Task: estimate the GGA-PBE result for hexagonal VB$_{2}$(11$\bar{2}$0) (6.0 Å thick film).
Answer: electronic density of states near the Fermi level (within about 0.2 eV) 0.349 states/eV per atom

Task: estimate the r2SCAN meta-GGA result for the (100) surface of Zr4TiC5 in C2/m (19.0 Å film).
Answer: electronic density of states near the Fermi level (within about 0.2 eV) 0.272 states/eV per atom

Task: estimate the rev-vdW-DF2 result for a film, in (110) orientation, of TiFe (roughly 8 Å in thickness, outermost Fe sites occupied by Co).
Answer: electronic density of states near the Fermi level (within about 0.2 eV) 0.526 states/eV per atom

Task: estimate the r2SCAN meta-GGA result for CoCuAl(110) in I4mm (4.0 Å thick film).
Answer: electronic density of states near the Fermi level (within about 0.2 eV) 0.672 states/eV per atom, DOS spin polarization near E$_{F}$ -29.60 % and highest spin moment of any atom 1.583 μB

Task: estimate the DFT-LDA result for a nanosheet of monoclinic MoTe$_{2}$ (3-layer slab).
Answer: electronic density of states near the Fermi level (within about 0.2 eV) 0.320 states/eV per atom

Q: What does r2SCAN+rVV10 give for V$_{2}$CO$_{2}$ in I$\bar{4}$m2?
A: The electronic density of states near the Fermi level (within about 0.2 eV) is 0.487 states/eV per atom, the DOS spin polarization near E$_{F}$ is 74.98 % and the highest spin moment of any atom is 0.996 μB.

Task: estimate the GGA-PBEsol result for TiGeSi(100) in C2/c (4.2 Å thick film).
Answer: electronic density of states near the Fermi level (within about 0.2 eV) 0.666 states/eV per atom

Q: What does SCC-DFTB (tight binding) give for beta-tin Si(001) (10.6 Å thick film) (remark: doubtful)?
A: The electronic density of states near the Fermi level (within about 0.2 eV) is 0.461 states/eV per atom.

Q: What does rev-vdW-DF2 give for TaW$_{2}$N$_{3}$ in P$\bar{6}$m2?
A: The electronic density of states near the Fermi level (within about 0.2 eV) is 0.431 states/eV per atom.

Q: What does GGA-PBEsol give for NiSi(010) in Pmmn (16.4 Å thick film)?
A: The electronic density of states near the Fermi level (within about 0.2 eV) is 0.305 states/eV per atom.

Q: What does GGA-PBEsol give for the (111) surface of Ag3Pt in Pm-3m (6.9 Å film) (remark: doubtful)?
A: The electronic density of states near the Fermi level (within about 0.2 eV) is 0.194 states/eV per atom.

Q: What does GGA-PBEsol give for MoSiC2 in P3m1?
A: The electronic density of states near the Fermi level (within about 0.2 eV) is 0.305 states/eV per atom and the ⟨v$_{F}$⟩ is 3.589 10⁵ m/s.

Task: estimate the GGA-PBEsol result for GdB$_{12}$(001) in Fm$\bar{3}$m (11.2 Å thick film).
Answer: electronic density of states near the Fermi level (within about 0.2 eV) 0.189 states/eV per atom, DOS spin polarization near E$_{F}$ -10.21 % and highest spin moment of any atom 6.755 μB

Task: estimate the GGA-PBE result for ZrWC in P3m1.
Answer: electronic density of states near the Fermi level (within about 0.2 eV) 0.516 states/eV per atom, ⟨v$_{F}$⟩ 2.052 10⁵ m/s, G$_{Hill}$ 81.62 GPa, E$_{Hill}$ 217.8 GPa, C$_{11}$ 379.4 GPa and C$_{12}$ 145.2 GPa

Task: estimate the GGA-PBEsol result for CoCuGaAs(010) in Pmn2$_{1}$ (5.8 Å thick film).
Answer: electronic density of states near the Fermi level (within about 0.2 eV) 0.767 states/eV per atom

Q: What does GGA-PBE give for ε-TiO(10$\bar{1}$0) (16.0 Å thick film)?
A: The electronic density of states near the Fermi level (within about 0.2 eV) is 0.460 states/eV per atom.

Task: estimate the DFT-LDA result for CoFe in Cmmm.
Answer: electronic density of states near the Fermi level (within about 0.2 eV) 0.887 states/eV per atom, ⟨v$_{F}$⟩ 3.693 10⁵ m/s, DOS spin polarization near E$_{F}$ -66.31 % and highest spin moment of any atom 2.646 μB
Experiment gives CoFe (Pm-3m) an ordered moment of 2.9 μB (for Fe, ordered alloy, neutron diffraction and magnetometer).

Task: estimate the GGA-PBEsol result for the (100) surface of Ag2CuIn in I-4m2 (8.1 Å film) (remark: doubtful).
Answer: electronic density of states near the Fermi level (within about 0.2 eV) 0.317 states/eV per atom

Task: estimate the GGA-PBEsol result for the (100) surface of BaFe2PAs in I4mm (3.8 Å film).
Answer: electronic density of states near the Fermi level (within about 0.2 eV) 0.781 states/eV per atom, DOS spin polarization near E$_{F}$ -50.80 % and highest spin moment of any atom 2.072 μB

Task: estimate the GGA-PBEsol result for the (11-20) surface of NbVN2 in P3m1 (7.7 Å film).
Answer: electronic density of states near the Fermi level (within about 0.2 eV) 0.608 states/eV per atom

Task: estimate the revPBE result for the (100) surface of LaFeSi in P4/nmm (12.1 Å film) (remark: doubtful).
Answer: electronic density of states near the Fermi level (within about 0.2 eV) 1.182 states/eV per atom

Task: estimate the GGA-PBE result for Ru$_{2}$PtNi(010) in Cm (5.3 Å thick film).
Answer: electronic density of states near the Fermi level (within about 0.2 eV) 1.532 states/eV per atom

Q: What does GGA-PBE give for Ti$_{2}$Ag(001) in I4/mmm (17.8 Å thick film)?
A: The electronic density of states near the Fermi level (within about 0.2 eV) is 1.290 states/eV per atom.

Q: What does GGA-PBE give for a film, in (110) orientation, of SrHg (ca. 8 Å thick)?
A: The electronic density of states near the Fermi level (within about 0.2 eV) is 0.919 states/eV per atom.

Q: What does GGA-PBEsol give for Li$_{2}$CuAlAs$_{2}$(11$\bar{2}$0) in R3m (6.2 Å thick film) (remark: doubtful)?
A: The electronic density of states near the Fermi level (within about 0.2 eV) is 0.112 states/eV per atom.

Q: What does r2SCAN meta-GGA give for TiCo$_{2}$Hg in Fm$\bar{3}$m (remark: doubtful)?
A: The electronic density of states near the Fermi level (within about 0.2 eV) is 0.340 states/eV per atom.

Q: What does GGA-PBE give for β-LiAl in Fd-3m?
A: The electronic density of states near the Fermi level (within about 0.2 eV) is 0.179 states/eV per atom and the ⟨v$_{F}$⟩ is 5.534 10⁵ m/s.

Task: estimate the GGA-PBE result for the (110) facet of potarite (PdHg) in P4/mmm (8.5 Å thick film).
Answer: electronic density of states near the Fermi level (within about 0.2 eV) 0.353 states/eV per atom

Task: estimate the GGA-PBE result for the (001) surface of TiAl2 in Cmcm (3.8 Å film).
Answer: electronic density of states near the Fermi level (within about 0.2 eV) 1.287 states/eV per atom

Q: What does WC give for D019 NbCo$_{3}$(0001) (8.3 Å thick film)?
A: The electronic density of states near the Fermi level (within about 0.2 eV) is 1.768 states/eV per atom.

Task: estimate the r2SCAN meta-GGA result for La$_{2}$BiO$_{2}$(101) in I4/mmm (11.6 Å thick film).
Answer: electronic density of states near the Fermi level (within about 0.2 eV) 0.116 states/eV per atom

Task: estimate the GGA-PBE result for B27 TiSi(010) (9.1 Å thick film).
Answer: electronic density of states near the Fermi level (within about 0.2 eV) 0.577 states/eV per atom